Calculated properties

wurtzite ZnO (P63mc), Li on Zn's site next to Li on Zn's site, charge -1, spin 1/2, about C1 symmetry, nucleus: Zn with 4 O at 1.95 to 1.98 Å, 1.98 Å from the atom with the most spin
functional: r2SCAN on HSE06 geometries
remark: the isotropic part lacks core polarization
isotropic ⁶⁷Zn hyperfine coupling a: -21.5 MHz
axial ⁶⁷Zn hyperfine coupling b (A∥ = a + 2b): -2.60 MHz